First-principles data

Compound; Case; Functional; Remark; Result
gas-phase reaction ZrCl3I → ZrCl3 + I; -; PBE0-D3(BJ); not checked against measurements; "ΔH_diss(298 K) of the bond 326.7 kJ mol⁻¹; ΔS_rxn at 298 K and 1 bar 132 J/(mol K)"
α-cristobalite SiO2(101) with 4.9 OCH3 per nm²; recoil ejection of CH3 from the surface, individual trajectory after a 6.186 eV surface-normal kick toward the vacuum on CH3 as a whole, linked to the slab by 1 C–O bond, its C located 1.02 Å below the uppermost atom, 1.63 nm² cell at 0 K; r²SCAN molecular dynamics; -; "Δz of CH3 at 157.25 fs 3.51 Å; Δz of CH3 at 196.25 fs 4.01 Å"